When N vacancy in Mg2PN3 (Cmc21) (site 8b at 0.14 0.2 0.55) is calculated with r2SCAN with HSE06 band edges (remark: further charges may be stable), the free-to-bound emission linewidth at 300 K (hole capture in charge state 0) is 0.62 eV.
We ran r2SCAN with HSE06 band edges on Mg on Ga's site in ZnGa2Se4 (P-42m) (remark: further charges may be stable) and found that its emission FWHM at 300 K for electron capture in charge state 0 is 0.36 eV.